Calculated properties

CH3CH(CH3)NCH2/CoAl(110) with mixed Al/Co termination; RPBE//rev-vdW-DF2 (remark: the same calculation in rev-vdW-DF2 missed its lab check on binding energies); ΔG_ads (harmonic approximation, 200 °C, 10 Pa) 0.57 eV; ΔG_ads (harmonic approximation, 300 °C, 10 Pa) 0.86 eV; ΔG_ads (harmonic approximation, 400 °C, 10 Pa) 1.15 eV
CO adsorbed on the W(110) surface; optB88-vdW//rev-vdW-DF2 (remark: the same calculation in rev-vdW-DF2 missed its lab check on binding energies); ΔG_ads (harmonic approximation, 200 °C, 10 Pa) -0.77 eV; ΔG_ads (harmonic approximation, 300 °C, 10 Pa) -0.53 eV; ΔG_ads (harmonic approximation, 400 °C, 10 Pa) -0.29 eV
Zn(iPr-amd)(C2H5) adsorbed on Cu(111), iPr-amd: N,N'-diisopropylacetamidinate; rev-vdW-DF2 (remark: this method missed its lab check on binding energies; some starts fell apart, so it may be short-lived); ΔG_ads (harmonic approximation, 200 °C, 10 Pa) 0.10 eV; ΔG_ads (harmonic approximation, 300 °C, 10 Pa) 0.43 eV; ΔG_ads (harmonic approximation, 400 °C, 10 Pa) 0.76 eV
HN(CH3)2(ads) on NiSi2(111) with Si termination; r2SCAN+rVV10//rev-vdW-DF2 (remark: the same calculation in rev-vdW-DF2 missed its lab check on binding energies); ΔG_ads (harmonic approximation, 200 °C, 10 Pa) -0.03 eV; ΔG_ads (harmonic approximation, 300 °C, 10 Pa) 0.23 eV; ΔG_ads (harmonic approximation, 400 °C, 10 Pa) 0.48 eV